Crystal & Space group & Case & Theory & Remark & Result \\
\hline
loss of one H atom from adsorbed CH$_{2}$CHCHCH$_{2}$ to the surface, forming CH$_{2}$CHCHCH* and H*, on Si-terminated TiSi$_{2}$ (C54) (111) & - & - & harmonic transition-state theory on r²SCAN+rVV10//rev-vdW-DF2 & the same calculation in rev-vdW-DF2 missed its lab check on barriers & base-10 logarithm of the forward reaction rate constant in s⁻¹ at 200 °C 2.4; base-10 logarithm of the forward reaction rate constant in s⁻¹ at 300 °C 4.2; base-10 logarithm of the forward reaction rate constant in s⁻¹ at 400 °C 5.5; common logarithm of the reaction probability per molecule striking the surface from the gas at 300 °C -2.4 \\
wurtzite ZnO with Cd on 4.17% of the cation sites & - & stress-free, one quasi-random Zn46Cd2O48 cell & DFT-PBEsol & not checked against measurements & thickness coupling coefficient kt² 7.1 % \\
the reaction CH3C(CH2)NH2* → CH3C(CH)NH2* + H* on Al/Ni-terminated NiAl(110) & - & - & optB88-vdW//rev-vdW-DF2 & not checked against measurements & reaction energy E$_{rxn}$, non-interacting separate adsorbates 0.18 eV \\
gas-phase reaction MoO2Br2 + SiH3OSiOSiH3 → MoO2(SiBr(OSiH3)2)Br & - & second reactant: a molecular model of a twofold Si, which is a silylene; surface modeled: silica & PW6B95-D3(BJ)//ωB97X-D3(BJ) & not checked against measurements; a species has a lower, rearranged form & 298 K reaction enthalpy -120.4 kJ/mol \\
Si (Fd-3m) with N on 1.56% of the Si sites (7.7×10²⁰ cm⁻³) & - & periodic array of neutral dopants, at the undoped r2SCAN lattice, site symmetry 3m, no spin-orbit coupling & HSE06 on r²SCAN geometries & not checked against measurements; another form is close in energy, and other methods may prefer it & ΔE$_{VBM}$ (doped minus undoped, host cores aligned) -0.025 eV; Bloch spectral weight of the VB edge 89 %; projection of the VBM state onto N 1.7 %; energy of the minority-spin valence band edge relative to the majority-spin edge -0.020 eV; dopant-induced CB edge shift (host-core reference) -0.045 eV; unfolded spectral weight of the conduction band minimum 53 % \\
the gas-phase dissociation IrHCl3 → IrHCl2 + Cl & - & - & ωB97M-V//ωB97X-D3(BJ) & not checked against measurements & bond dissociation energy D_0 2.34 eV \\
amorphous InGaZnO$_{4}$ quenched at 270 K/ps & - & Ga atom (bonded to 5 O; 2.44 Å from the defect) at interstitial H (charge +1; as a hydroxyl; nearest metals Ga at 2.4 Å, Zn at 2.5 Å, Zn at 2.6 Å, In at 2.9 Å and Zn at 2.9 Å) & DFT (r2SCAN) & such values missed their lab check; a learned potential made the glass; includes a lasting rearrangement of the glass & C_Q (e²qQ/h) of ⁷¹Ga 22.0 MHz; EFG asymmetry parameter η 0.04 \\
HfZrO4 & Pc & C on O's site, polar orthorhombic phase, Hf and Zr in alternate (001) planes, charge +2, at a 4-fold site of O, C1 symmetry, local vibrational mode: the highest of 2, mainly a stretch of O-C & DFT (r2SCAN) & its lab check passed, but had no case like this & harmonic wavenumber ν̃ 871 1/cm; harmonic frequency with ¹³C substituted for ¹²C at the defect C atom 853 1/cm; harmonic wavenumber after ¹⁶O → ¹⁸O isotopic substitution of one oxygen atom 1.47 Å from the defect's carbon 855 1/cm \\
hexagonal La2O3 & P-3m1 & interstitial Ni & r²SCAN with HSE06 band edges & a lower state may be missing; less sure for a partly filled d or f shell; r2SCAN misplaces the host's 4f levels; an unsure finite-size correction; the carriers may be the host's own; a charge may not be stable; the host's gap may be too narrow & (4+/3+) charge transition level above the VBM 0.68 eV; (4+/3+) charge transition level below the CBM 4.60 eV \\
Si(111) covered by 1 ML F (one per top Si atom) & - & etch step (*Si)3Si• + BCl3(g) → (*Si)3SiCl + BCl2(g) (the dangling bond taking Cl from BCl3), 1.15 nm² cell & HSE06-D3(BJ)//r²SCAN+rVV10 with a CCSD(T) cluster correction & this method missed its lab check on barriers; semilocal DFT tends to lower or remove radicals' barriers & activation energy from the adsorbed state 1.28 eV; E$_{TS}$ − E$_{separated}$ reactants 0.97 eV; barrier for the reverse step, starting from the adsorbed products 0.25 eV; largest cumulative energy rise from any state to a later one on the reaction and desorption pathway 1.28 eV \\
amorphous HfO2 on monolayer MoS2 & - & O atom (bonded to 1 H at 0.97 Å and 1 Hf at 1.93 Å with an angle of 124°; 1.4 Å into the amorphous HfO2 from the interface) in a stack & HSE06 on HSE06+D3(BJ) geometries & one small model of the interface & IAO atomic charge of oxygen in the electronic ground state -0.77 e \\
wurtzite-type GaN with calcium substituted on 8.33% and tantalum on 4.17% of the cation sites & - & stress-free, one quasi-random Ga42Ca4Ta2N48 cell & r²SCAN+rVV10 & - & average Born dynamical charge of N transverse to the c axis -2.67 e; mean Z*$_{33}$ of N (3 ∥ c) -2.81 e \\
amorphous HfO$_{2}$ film surface with an areal OH density of 6.7/nm² & - & reaction MeSO3H → O3SMe* + H* (by O-H scission; MeSO3H = methanesulfonic acid), 1.19 nm² cell & ωB97M-V//r²SCAN+rVV10 & not checked against measurements; one patch of a glass that a learned potential made & reaction energy before product desorption, relative to the separated reactants -2.16 eV \\
the gas-phase ion-pair formation e⁻ + ZrF3(OH) → ZrF2(OH)⁺ + F⁻ + e⁻ & - & - & PBE0-D3(BJ)//ωB97X-D3(BJ) & not checked against measurements & minimum energy thermochemically required for the reaction at 0 K 10.68 eV \\
O vacancy near the interface in HfO$_{2}$/SiO$_{2}$/Si(001) & - & 0.7 Å into the amorphous SiO2 from interface 1, the upper (001) face of Si against SiO2, total charge 0, reaction: Si-Si + HF → Si-F + H-Si & r²SCAN+rVV10 & one path at one site in one model; an end point may not be fully relaxed; not checked against measurements & transition-state energy, E$_{TS}$, with the bare neutral site and HF in the gas phase as the energy zero 0.67 eV; final-state energy on the reaction path, measured from the unreacted neutral site and isolated HF -2.10 eV \\
nitrogen-on-oxygen substitutional defect in amorphous indium-gallium-zinc oxide (In:Ga:Zn molar ratio of 3:2:1) & - & at an O site originally bonded to Ga at 1.84 Å, In at 2.08 Å, In at 2.11 Å & hybrid DFT (HSE06) & a learned potential made the glass; not checked against measurements, and a related check on crystals missed; a single hole may be bound too weakly; one site in one model & effective correlation energy U 0.32 eV \\